Computed values

When TiV3S8 in Immm is calculated with GGA-PBEsol (remark: doubtful: the cell and its end members may not have kept one structure), the alloy formation enthalpy from the P42/mnm parent compounds TiS2 and VS2 is 10.55 meV per atom.